Relaxed structures from a DFT study of an O vacancy near the interface of orthorhombic Hf0.5Zr0.5O2(100) on amorphous Al2O3

They can include metastable forms and reference structures, such as a clean host or a free molecule. Learned potentials proposed many of the starting structures, and made any amorphous part.

A periodic cell (Al54Hf25O180Zr25, charge -1, net moment 1 μB), relaxed in r2SCAN:
284
Lattice="11.3069 0 0 0.0483 11.343 0 0 0 24.4208" pbc="T T T"
O 7.114 3.969 0.042
O 6.197 1.601 0.083
O 3.62 8.187 0.11
O 7.529 8.693 0.106
O 4.485 10.779 0.083
O 1.39 3.411 0.158
O 4.695 4.487 0.219
O 8.627 6.122 0.157
O 10.083 10.082 0.376
O 8.97 2.179 0.479
O 11.134 6.454 0.506
O 1.812 10.992 0.514
Zr 6.422 11.108 0.947
Zr 1.914 1.653 1.139
Zr 4.145 6.396 1.057
Zr 8.867 4.259 1.152
Zr 11.104 8.322 1.232
Hf 1.081 5.073 1.42
Hf 9.874 0.624 1.549
Hf 5.543 3.048 1.462
Hf 7.554 7.222 1.507
Hf 3.256 9.742 1.461
O 3.791 1.832 1.787
O 8.171 10.955 1.949
O 10.657 4.041 2.06
O 1.554 8.603 2.06
O 5.931 6.181 2.233
O 9.447 7.927 2.411
O 0.417 1.146 2.492
O 2.801 5.646 2.526
O 5.097 10.219 2.454
O 7.314 3.419 2.56
O 6.07 1.226 2.698
O 3.871 8.005 2.728
O 1.635 3.408 2.784
O 8.373 5.679 2.795
O 10.576 10.284 2.857
O 0.376 6.415 3.09
O 7.102 8.552 3.092
O 2.648 10.954 3.11
O 9.396 1.775 3.206
O 4.878 3.947 3.214
Zr 4.361 0.647 3.732
Zr 8.811 9.664 3.721
Zr 11.148 2.906 3.793
Zr 2.121 7.439 3.795
Zr 6.596 5.136 3.876
Hf 7.566 1.854 4.088
Hf 3.078 4.094 4.125
Hf 9.889 6.377 4.084
Hf 5.34 8.659 4.09
Hf 0.809 10.911 4.102
O 3.182 2.033 4.617
O 0.952 8.871 4.639
O 7.731 11.131 4.608
O 10.002 4.353 4.66
O 5.453 6.62 4.716
O 0.155 1.292 5.129
O 2.414 5.834 5.136
O 9.224 8.104 5.09
O 4.694 10.393 5.095
O 6.941 3.542 5.198
O 5.815 1.302 5.371
O 1.316 3.562 5.41
O 8.079 5.847 5.393
O 3.56 8.135 5.376
O 10.38 10.383 5.434
O 8.856 2.04 5.824
O 4.357 4.301 5.847
O 11.135 6.572 5.807
O 6.644 8.859 5.779
O 2.093 11.092 5.828
Zr 1.966 1.802 6.424
Zr 4.223 6.379 6.422
Zr 11.021 8.64 6.414
Zr 6.52 10.902 6.405
Zr 8.735 4.108 6.453
Hf 9.994 0.638 6.73
Hf 0.961 5.149 6.745
Hf 7.771 7.431 6.744
Hf 3.264 9.708 6.742
Hf 5.51 2.875 6.767
O 3.8 1.694 7.279
O 10.588 3.994 7.309
O 6.044 6.327 7.335
O 1.552 8.572 7.295
O 8.347 10.857 7.289
O 0.473 1.119 7.747
O 2.736 5.661 7.736
O 5.032 10.235 7.746
O 7.276 3.417 7.792
O 9.529 7.969 7.758
O 6.168 1.15 8.041
O 8.445 5.702 7.992
O 3.921 7.965 8.005
O 10.674 10.208 8.031
O 1.628 3.404 8.06
O 0.371 6.308 8.447
O 7.177 8.644 8.4
O 9.413 1.776 8.493
O 4.901 3.919 8.488
O 2.686 10.8 8.499
Zr 4.399 0.565 9.048
Zr 2.16 7.371 9.025
Zr 11.137 2.86 9.073
Zr 6.518 5.227 9.103
Zr 8.856 9.74 9.073
Hf 9.876 6.382 9.346
Hf 0.84 10.809 9.313
Hf 7.605 1.889 9.425
Hf 3.126 4.054 9.393
Hf 5.436 8.493 9.416
O 3.199 1.962 9.921
O 0.96 8.798 9.928
O 10.089 4.363 10.003
O 7.737 11.202 9.972
O 0.193 1.173 10.326
O 2.303 5.72 10.299
O 6.962 3.578 10.43
O 9.289 8.111 10.396
O 4.752 10.307 10.514
O 8.083 5.845 10.575
O 10.316 10.425 10.639
O 5.736 1.331 10.707
O 1.306 3.448 10.738
O 3.577 8.024 10.662
O 6.808 8.905 11.005
O 8.898 2.025 11.176
O 11.079 6.609 11.207
O 2.123 10.902 11.192
O 4.319 4.19 11.255
Zr 1.911 1.55 11.535
Zr 4.081 6.219 11.64
Zr 11.065 8.744 11.649
Zr 8.635 4.154 11.68
Zr 6.53 10.864 11.684
Hf 0.798 5.06 11.873
Hf 7.88 7.404 11.926
Hf 3.419 9.526 12.1
Hf 10.031 0.612 12.166
Hf 5.38 2.728 12.2
O 5.895 6.82 12.276
O 10.464 4.111 12.674
O 8.455 10.687 12.704
O 3.453 1.96 12.767
O 2.325 5.927 12.762
O 1.511 8.535 12.79
O 0.407 1.628 12.946
O 7.11 3.399 13.009
O 8.335 5.721 13.119
O 9.676 8.092 13.134
O 11.122 10.355 13.119
O 6.125 0.921 13.208
O 5.221 9.787 13.193
O 3.814 7.724 13.45
O 7.382 8.249 13.805
O 9.441 1.966 13.931
O 1.383 3.856 13.942
Al 5.627 7.803 13.867
O 2.883 10.45 13.886
Al 10.985 2.968 13.956
O 4.422 3.814 14.135
Al 2.108 7.176 14.053
Al 8.672 9.502 14.06
Al 2.917 2.892 14.186
Al 1.214 9.927 14.18
Al 7.935 2.727 14.386
O 0.309 6.377 14.493
Al 10.174 7.358 14.74
Al 6.411 0.329 14.832
Al 7.684 5.745 14.752
O 5.933 6.093 14.769
Al 4.229 9.946 14.988
Al 4.48 5.186 15.191
O 1.579 8.44 15.292
O 7.785 10.544 15.258
O 8.091 4.147 15.441
Al 0.971 4.962 15.406
O 2.765 5.835 15.374
O 10.029 9.054 15.411
O 7.002 1.807 15.506
O 5.288 8.523 15.485
O 2.404 2.079 15.56
O 10.81 3.868 15.603
O 0.783 10.982 15.631
O 8.917 6.61 15.746
O 5.077 11.319 15.8
Al 1.677 0.895 16.503
O 3.25 9.937 16.513
Al 11.027 9.962 16.578
Al 9.377 3.994 16.668
O 4.459 4.894 16.948
Al 2.219 8.647 16.945
Al 6.128 8.15 16.991
Al 8.229 10.301 16.951
Al 7.328 1.984 17.199
O 1.174 5.226 17.23
O 9.079 2.33 17.28
O 7.863 8.633 17.338
O 6.654 6.459 17.421
O 9.831 10.908 17.441
Al 2.931 5.669 17.46
Al 4.352 10.998 17.482
O 0.486 1.404 17.738
Al 8.563 6.887 17.67
O 7.314 0.288 17.755
O 3.095 7.389 17.773
O 0.728 9.179 17.814
O 2.795 0.62 17.861
O 6.446 3.215 17.921
Al 5.947 4.859 17.907
O 5.349 9.418 17.921
O 8.986 5.082 18
Al 10.13 1.21 18.185
O 10.338 7.154 18.256
Al 0.223 5.853 18.598
O 5.066 0.297 18.999
Al 1.65 1.091 19.168
O 3.114 5.351 19.293
Al 0.049 8.343 19.303
Al 6.9 0.099 19.467
O 1.217 7.002 19.494
Al 4.997 9.227 19.606
O 1.671 2.847 19.741
O 5.862 4.951 19.673
O 7.982 6.819 19.719
O 10.187 2.099 19.762
O 10.851 4.732 19.777
Al 3.06 7.245 19.756
O 3.219 9.209 19.833
O 4.99 7.487 19.866
Al 9.039 5.139 19.958
O 0.529 11.195 19.972
O 8.751 0.159 20.05
O 9.832 8.909 20.132
Al 3.048 3.888 20.238
O 4.444 2.84 20.317
O 8.121 3.697 20.312
Al 6.308 6.471 20.342
Al 4.446 1.084 20.438
O 6.798 1.631 20.356
Al 0.073 3.192 20.405
O 6.414 10.011 20.354
O 2.764 0.554 20.509
Al 6.272 3.382 20.46
Al 8.589 1.966 20.634
Al 2.057 10.249 20.744
Al 10.246 10.6 20.66
O 0.827 8.947 20.97
Al 8.909 7.705 21.143
O 9.318 5.996 21.566
O 3.041 7.178 21.803
O 2.511 4.301 21.932
O 5.005 0.302 21.959
O 7.744 8.715 22.038
O 0.208 2.756 22.115
O 6.418 6.263 22.078
Al 6.326 10.302 22.105
O 6.225 3.525 22.276
O 8.733 2.065 22.4
O 0.469 6.356 22.435
Al 0.278 8.116 22.408
O 2.786 10.104 22.412
O 10.302 10.579 22.41
Al 2.13 5.908 22.644
O 5.299 8.899 22.557
Al 3.595 8.56 22.804
Al 1.785 2.985 22.911
O 9.872 7.995 22.892
Al 3.644 0.148 23.102
Al 6.594 7.787 23.116
Al 10.061 6.003 23.294
O 2.73 1.607 23.376
Al 7.287 2.499 23.392
Al 10.178 2.47 23.42
Al 6.048 4.985 23.403
Al 8.85 9.592 23.409
O 7.439 10.881 23.379
O 10.034 4.226 23.768
O 0.822 8.941 23.828
Al 0.253 10.684 23.822
O 11.143 1.105 24.232
O 5.922 6.689 24.334
O 2.42 5.842 24.373

A periodic cell (Al54Hf25O180Zr25, charge -2), relaxed in r2SCAN:
284
Lattice="11.3069 0 0 0.0483 11.343 0 0 0 24.4208" pbc="T T T"
O 7.115 3.981 0.048
O 6.194 1.611 0.083
O 3.622 8.19 0.11
O 7.541 8.685 0.096
O 4.479 10.787 0.071
O 1.391 3.414 0.157
O 4.696 4.497 0.222
O 8.635 6.122 0.164
O 10.085 10.078 0.377
O 8.948 2.184 0.46
O 11.14 6.456 0.5
O 1.808 10.999 0.503
Zr 6.416 11.123 0.95
Zr 1.92 1.656 1.141
Zr 4.15 6.406 1.065
Zr 8.867 4.264 1.163
Zr 11.108 8.318 1.237
Hf 1.088 5.079 1.425
Hf 9.871 0.634 1.549
Hf 5.545 3.058 1.467
Hf 7.559 7.23 1.513
Hf 3.258 9.755 1.457
O 3.795 1.85 1.776
O 8.17 10.969 1.933
O 10.663 4.048 2.05
O 1.555 8.621 2.059
O 5.926 6.215 2.253
O 9.452 7.935 2.412
O 5.1 10.229 2.429
O 0.418 1.163 2.485
O 2.804 5.663 2.53
O 7.314 3.434 2.561
O 6.07 1.24 2.7
O 3.87 8.019 2.724
O 1.641 3.427 2.79
O 8.371 5.691 2.803
O 10.569 10.309 2.858
O 0.375 6.435 3.081
O 7.109 8.579 3.07
O 2.648 10.985 3.086
O 9.395 1.801 3.187
O 4.881 3.971 3.21
Zr 4.366 0.659 3.739
Zr 8.809 9.68 3.731
Zr 11.152 2.924 3.797
Zr 2.125 7.456 3.8
Zr 6.596 5.151 3.893
Hf 7.572 1.868 4.097
Hf 3.088 4.115 4.142
Hf 9.891 6.397 4.093
Hf 5.351 8.668 4.081
Hf 0.811 10.932 4.1
O 3.201 2.061 4.614
O 0.961 8.894 4.637
O 7.749 11.157 4.595
O 10.009 4.377 4.652
O 5.48 6.641 4.755
O 4.703 10.395 5.04
O 0.162 1.314 5.115
O 2.422 5.857 5.143
O 9.234 8.124 5.091
O 6.949 3.554 5.197
O 5.824 1.31 5.379
O 1.326 3.583 5.413
O 8.07 5.868 5.41
O 3.563 8.152 5.363
O 10.397 10.404 5.434
O 6.674 8.883 5.738
O 8.883 2.067 5.804
O 4.391 4.34 5.849
O 11.143 6.59 5.799
O 2.109 11.127 5.806
Zr 1.979 1.826 6.433
Zr 4.219 6.42 6.444
Zr 11.024 8.659 6.419
Zr 6.526 10.902 6.421
Zr 8.743 4.123 6.457
Hf 10.008 0.667 6.73
Hf 3.254 9.73 6.731
Hf 5.517 2.885 6.786
Hf 0.963 5.168 6.759
Hf 7.771 7.467 6.776
O 3.796 1.758 7.288
O 10.594 4.014 7.311
O 1.544 8.587 7.294
O 8.37 10.917 7.277
O 6.015 6.498 7.472
O 4.961 10.37 7.631
O 0.487 1.132 7.735
O 2.746 5.663 7.739
O 7.302 3.412 7.782
O 9.53 7.976 7.761
O 8.451 5.7 7.992
O 3.914 8.005 7.984
O 10.674 10.22 8.027
O 6.181 1.166 8.051
O 1.634 3.422 8.063
O 7.159 8.799 8.316
O 0.38 6.331 8.438
O 9.43 1.795 8.494
O 4.939 3.94 8.497
O 2.668 10.812 8.502
Zr 2.188 7.392 9.021
Zr 4.408 0.54 9.056
Zr 11.162 2.86 9.078
Zr 8.846 9.774 9.057
Zr 6.581 5.237 9.163
Hf 9.886 6.401 9.347
Hf 0.84 10.805 9.324
Hf 7.609 1.901 9.428
Hf 3.157 4.056 9.389
Hf 5.576 8.042 9.388
O 3.215 1.958 9.922
O 0.962 8.789 9.929
O 10.201 4.385 10.046
O 7.745 11.212 9.987
O 0.2 1.18 10.316
O 2.291 5.72 10.292
O 9.251 8.13 10.377
O 6.997 3.581 10.452
O 8.194 5.768 10.604
O 3.646 8.014 10.645
O 10.315 10.432 10.641
O 5.792 1.372 10.691
O 1.341 3.429 10.74
O 4.632 10.498 10.666
O 6.707 8.89 10.963
O 8.933 2.03 11.178
O 11.071 6.642 11.184
O 2.033 10.875 11.218
O 4.316 4.181 11.252
Zr 1.922 1.533 11.533
Zr 6.483 10.853 11.647
Zr 8.667 4.12 11.722
Zr 4.018 6.192 11.667
Zr 11.047 8.75 11.651
Hf 0.756 5.058 11.799
Hf 7.817 7.37 11.855
Hf 3.42 9.526 12.071
Hf 10.028 0.597 12.169
Hf 5.381 2.712 12.194
O 5.86 6.784 12.257
O 10.497 4.12 12.711
O 8.443 10.68 12.695
O 3.459 1.953 12.767
O 2.251 5.885 12.773
O 1.487 8.515 12.792
O 0.408 1.622 12.944
O 7.108 3.372 13.019
O 8.323 5.71 13.123
O 9.669 8.079 13.126
O 11.101 10.346 13.138
O 6.086 0.894 13.195
O 5.212 9.736 13.229
O 3.79 7.668 13.436
O 7.367 8.221 13.769
O 9.444 1.977 13.941
Al 5.607 7.803 13.85
O 2.878 10.434 13.874
Al 11.004 2.956 13.977
O 1.398 3.794 14.049
Al 8.653 9.475 14.025
O 4.413 3.814 14.143
Al 2.074 7.158 14.051
Al 2.936 2.85 14.214
Al 1.212 9.91 14.166
Al 7.933 2.719 14.4
O 0.291 6.372 14.534
Al 7.664 5.742 14.743
Al 10.146 7.34 14.73
Al 6.406 0.299 14.809
O 5.919 6.089 14.765
Al 4.226 9.933 14.973
Al 4.466 5.188 15.191
O 7.776 10.513 15.244
O 1.574 8.433 15.291
Al 0.955 4.953 15.423
O 2.756 5.839 15.391
O 10.005 9.03 15.418
O 7.004 1.772 15.497
O 8.058 4.142 15.452
O 5.263 8.493 15.489
O 2.518 1.955 15.567
O 10.785 3.869 15.626
O 0.775 10.958 15.628
O 8.894 6.597 15.753
O 5.091 11.29 15.804
Al 1.704 0.832 16.506
O 3.24 9.938 16.503
Al 11.019 9.935 16.564
Al 9.349 3.995 16.671
Al 2.216 8.64 16.936
Al 8.232 10.283 16.931
O 4.454 4.889 16.95
Al 6.116 8.136 16.986
Al 7.317 1.96 17.19
O 1.174 5.207 17.246
O 9.068 2.323 17.272
O 7.851 8.623 17.343
O 6.643 6.45 17.429
O 9.833 10.9 17.431
Al 2.927 5.668 17.453
Al 4.357 10.98 17.478
O 0.503 1.394 17.722
Al 8.551 6.878 17.665
O 7.322 0.267 17.753
O 3.085 7.387 17.781
O 0.722 9.165 17.811
O 2.792 0.574 17.892
O 6.439 3.198 17.905
Al 5.945 4.843 17.903
O 5.334 9.401 17.924
O 8.963 5.075 18.01
Al 10.142 1.21 18.149
O 10.331 7.138 18.26
Al 0.22 5.842 18.603
O 5.073 0.296 18.99
Al 1.648 1.08 19.172
O 3.113 5.345 19.295
Al 0.045 8.332 19.301
Al 6.901 0.086 19.464
O 1.21 6.99 19.502
Al 4.993 9.211 19.609
O 10.185 2.077 19.743
O 1.668 2.839 19.74
O 5.868 4.936 19.673
O 7.977 6.815 19.725
O 10.842 4.718 19.775
Al 3.054 7.236 19.757
O 3.217 9.2 19.84
O 4.984 7.472 19.869
Al 9.032 5.134 19.958
O 0.528 11.189 19.974
O 8.737 0.141 20.073
O 9.832 8.902 20.13
Al 3.044 3.882 20.238
O 6.795 1.624 20.348
O 4.442 2.835 20.323
O 8.124 3.686 20.313
Al 6.305 6.46 20.341
Al 4.447 1.077 20.429
Al 0.065 3.176 20.396
O 6.404 10.002 20.352
O 2.763 0.551 20.519
Al 6.274 3.373 20.473
Al 8.588 1.95 20.627
Al 2.055 10.243 20.744
Al 10.244 10.593 20.659
O 0.826 8.941 20.968
Al 8.909 7.7 21.143
O 9.316 5.99 21.566
O 3.04 7.175 21.807
O 2.508 4.299 21.931
O 5.005 0.298 21.952
O 7.744 8.713 22.033
O 0.204 2.752 22.108
O 6.414 6.259 22.079
Al 6.326 10.299 22.104
O 6.236 3.52 22.284
O 8.738 2.061 22.39
O 0.47 6.353 22.433
Al 0.278 8.113 22.409
O 2.785 10.099 22.41
O 10.305 10.574 22.41
Al 2.13 5.905 22.649
O 5.3 8.894 22.557
Al 3.596 8.559 22.805
Al 1.779 2.984 22.91
O 9.871 7.991 22.885
Al 3.639 0.151 23.09
Al 6.598 7.784 23.117
Al 10.062 6 23.296
O 2.727 1.609 23.368
Al 7.311 2.5 23.413
Al 10.175 2.471 23.415
Al 6.048 4.984 23.408
Al 8.85 9.591 23.411
O 7.437 10.879 23.376
O 10.032 4.224 23.765
O 0.822 8.939 23.827
Al 0.25 10.684 23.825
O 11.132 1.107 24.229
O 5.93 6.689 24.339
O 2.424 5.845 24.375

A periodic cell (Al54Hf25O180Zr25, charge -1, net moment 1 μB), relaxed in r2SCAN:
284
Lattice="11.3069 0 0 0.0483 11.343 0 0 0 24.4208" pbc="T T T"
O 7.114 3.976 0.043
O 6.197 1.606 0.083
O 3.621 8.19 0.109
O 7.529 8.698 0.105
O 4.48 10.787 0.075
O 1.391 3.414 0.16
O 4.696 4.495 0.222
O 8.631 6.127 0.165
O 10.081 10.086 0.374
O 8.962 2.186 0.472
O 11.138 6.46 0.505
O 1.809 10.997 0.507
Zr 6.42 11.111 0.941
Zr 1.917 1.654 1.137
Zr 4.147 6.402 1.059
Zr 8.866 4.264 1.155
Zr 11.104 8.327 1.23
Hf 1.083 5.078 1.419
Hf 9.872 0.633 1.544
Hf 5.544 3.053 1.46
Hf 7.554 7.231 1.511
Hf 3.255 9.75 1.455
O 3.792 1.844 1.784
O 8.17 10.967 1.943
O 10.658 4.052 2.059
O 1.552 8.613 2.058
O 5.921 6.215 2.255
O 9.45 7.933 2.412
O 5.098 10.223 2.436
O 0.414 1.16 2.486
O 2.8 5.657 2.527
O 7.311 3.43 2.557
O 6.068 1.234 2.699
O 3.867 8.015 2.733
O 1.636 3.421 2.79
O 8.367 5.689 2.805
O 10.574 10.298 2.854
O 0.375 6.426 3.091
O 7.107 8.573 3.084
O 2.645 10.976 3.093
O 9.395 1.792 3.197
O 4.878 3.965 3.21
Zr 4.36 0.655 3.729
Zr 8.809 9.679 3.721
Zr 11.149 2.916 3.791
Zr 2.119 7.449 3.794
Zr 6.592 5.144 3.883
Hf 7.566 1.862 4.085
Hf 3.082 4.106 4.129
Hf 9.89 6.388 4.084
Hf 5.347 8.667 4.081
Hf 0.808 10.926 4.095
O 3.195 2.053 4.622
O 0.962 8.888 4.64
O 7.742 11.151 4.601
O 10.003 4.367 4.659
O 5.486 6.638 4.761
O 0.156 1.304 5.12
O 2.42 5.847 5.138
O 9.227 8.114 5.089
O 4.697 10.394 5.054
O 6.944 3.546 5.193
O 5.813 1.311 5.377
O 1.321 3.574 5.417
O 8.069 5.855 5.416
O 3.564 8.142 5.378
O 10.385 10.394 5.43
O 8.867 2.056 5.817
O 4.388 4.338 5.846
O 11.14 6.582 5.805
O 6.664 8.884 5.76
O 2.103 11.115 5.816
Zr 1.97 1.813 6.428
Zr 8.741 4.11 6.447
Zr 4.214 6.406 6.43
Zr 11.024 8.652 6.411
Zr 6.519 10.912 6.407
Hf 9.996 0.649 6.725
Hf 0.961 5.16 6.748
Hf 7.779 7.465 6.744
Hf 3.252 9.723 6.734
Hf 5.504 2.881 6.772
O 3.791 1.752 7.298
O 10.585 4.012 7.314
O 1.543 8.575 7.298
O 8.354 10.886 7.289
O 6.005 6.5 7.474
O 0.47 1.128 7.739
O 2.739 5.667 7.732
O 4.985 10.321 7.659
O 7.273 3.43 7.782
O 9.539 7.964 7.756
O 6.171 1.165 8.05
O 8.428 5.708 8.005
O 3.899 7.988 8.014
O 10.673 10.213 8.027
O 1.62 3.411 8.067
O 7.193 8.704 8.369
O 9.413 1.787 8.49
O 4.913 3.978 8.489
O 0.377 6.307 8.455
O 2.671 10.812 8.495
Zr 2.156 7.375 9.032
Zr 4.409 0.525 9.057
Zr 11.136 2.859 9.076
Zr 6.587 5.2 9.117
Zr 8.857 9.75 9.068
Hf 0.837 10.809 9.316
Hf 7.609 1.875 9.431
Hf 3.129 4.018 9.388
Hf 9.885 6.388 9.354
Hf 5.519 8.136 9.385
O 3.207 1.947 9.929
O 0.964 8.792 9.931
O 10.112 4.37 10.02
O 7.744 11.194 9.985
O 0.196 1.176 10.317
O 2.343 5.701 10.289
O 6.995 3.575 10.424
O 9.287 8.114 10.398
O 8.111 5.835 10.592
O 4.695 10.383 10.586
O 10.322 10.425 10.642
O 5.768 1.344 10.701
O 1.316 3.436 10.742
O 3.626 7.988 10.658
O 6.766 8.856 10.973
O 8.915 2.022 11.179
O 4.338 4.176 11.238
O 11.091 6.61 11.197
O 2.078 10.881 11.203
Zr 1.908 1.529 11.538
Zr 8.645 4.139 11.696
Zr 4.07 6.19 11.675
Zr 11.067 8.745 11.655
Zr 6.496 10.83 11.658
Hf 0.785 5.044 11.862
Hf 7.883 7.4 11.935
Hf 3.429 9.513 12.075
Hf 10.021 0.596 12.172
Hf 5.373 2.7 12.207
O 5.898 6.802 12.273
O 10.468 4.105 12.688
O 8.45 10.663 12.697
O 3.448 1.953 12.772
O 2.301 5.907 12.764
O 1.51 8.518 12.787
O 0.402 1.616 12.947
O 7.107 3.373 13.007
O 8.33 5.707 13.126
O 9.679 8.077 13.135
O 11.116 10.342 13.13
O 6.101 0.886 13.195
O 5.225 9.739 13.203
O 3.812 7.679 13.445
O 7.385 8.234 13.81
O 9.439 1.959 13.935
Al 5.623 7.8 13.864
O 2.892 10.434 13.872
Al 10.988 2.954 13.965
O 1.379 3.841 13.954
O 4.412 3.818 14.128
Al 2.098 7.162 14.054
Al 8.673 9.493 14.06
Al 2.914 2.886 14.191
Al 1.223 9.917 14.174
Al 7.936 2.721 14.392
O 0.304 6.368 14.506
Al 10.171 7.349 14.746
Al 6.41 0.312 14.821
Al 7.68 5.739 14.758
O 5.931 6.084 14.77
Al 4.229 9.933 14.985
Al 4.476 5.184 15.194
O 1.581 8.433 15.289
O 7.785 10.533 15.255
O 8.086 4.139 15.446
Al 0.966 4.952 15.412
O 2.759 5.825 15.378
O 10.024 9.044 15.414
O 6.995 1.794 15.496
O 5.277 8.505 15.488
O 2.413 2.066 15.565
O 10.806 3.856 15.611
O 0.786 10.974 15.626
O 8.914 6.602 15.751
O 5.079 11.306 15.796
Al 1.676 0.884 16.504
O 3.247 9.934 16.509
Al 11.026 9.957 16.572
Al 9.373 3.984 16.675
O 4.455 4.889 16.949
Al 2.218 8.642 16.942
Al 8.227 10.292 16.947
Al 6.122 8.141 16.992
Al 7.322 1.973 17.191
O 1.171 5.218 17.235
O 9.073 2.319 17.282
O 7.858 8.625 17.339
O 6.652 6.45 17.423
O 9.829 10.9 17.436
Al 2.927 5.665 17.459
Al 4.351 10.993 17.478
O 7.31 0.279 17.748
O 0.482 1.395 17.737
Al 8.56 6.881 17.67
O 3.093 7.385 17.772
O 0.727 9.175 17.81
O 2.792 0.611 17.863
O 6.443 3.207 17.912
Al 5.945 4.851 17.907
O 5.345 9.413 17.921
O 8.986 5.076 18.004
Al 10.124 1.199 18.191
O 10.335 7.151 18.256
Al 0.22 5.851 18.599
O 5.066 0.298 18.993
Al 1.646 1.089 19.167
O 3.112 5.35 19.294
Al 0.046 8.341 19.3
Al 6.897 0.099 19.461
O 1.215 7.001 19.493
Al 4.997 9.223 19.606
O 1.671 2.847 19.739
O 5.861 4.944 19.673
O 7.981 6.815 19.721
O 10.189 2.103 19.761
O 10.85 4.735 19.782
Al 3.058 7.243 19.754
O 3.219 9.207 19.833
O 4.99 7.483 19.865
O 8.758 0.162 20.033
Al 9.038 5.138 19.961
O 0.526 11.194 19.97
O 9.83 8.908 20.131
Al 3.048 3.887 20.238
O 4.444 2.838 20.319
O 8.119 3.697 20.313
Al 6.306 6.466 20.341
Al 4.443 1.082 20.431
O 6.8 1.628 20.354
Al 0.074 3.194 20.404
O 6.414 10.012 20.351
O 2.761 0.553 20.508
Al 6.271 3.378 20.465
Al 8.591 1.968 20.63
Al 2.055 10.247 20.74
Al 10.246 10.598 20.656
O 0.824 8.947 20.967
Al 8.908 7.705 21.143
O 9.314 5.996 21.57
O 3.04 7.18 21.803
O 2.512 4.303 21.932
O 5.002 0.303 21.953
O 7.743 8.715 22.037
O 0.208 2.762 22.115
O 6.412 6.264 22.08
Al 6.323 10.304 22.102
O 6.227 3.524 22.279
O 8.735 2.066 22.395
O 0.468 6.357 22.435
Al 0.277 8.117 22.406
O 2.784 10.105 22.409
O 10.298 10.58 22.407
Al 2.13 5.91 22.644
O 5.298 8.9 22.556
Al 3.593 8.563 22.802
Al 1.784 2.99 22.912
O 9.871 7.997 22.892
Al 3.639 0.152 23.094
Al 6.593 7.788 23.117
Al 10.061 6.006 23.295
O 2.728 1.611 23.374
Al 7.296 2.501 23.397
Al 10.178 2.475 23.416
Al 6.048 4.986 23.403
Al 8.849 9.595 23.407
O 7.436 10.884 23.373
O 10.034 4.23 23.769
O 0.821 8.945 23.825
Al 0.249 10.688 23.818
O 11.138 1.109 24.228
O 5.93 6.69 24.341
O 2.422 5.846 24.372
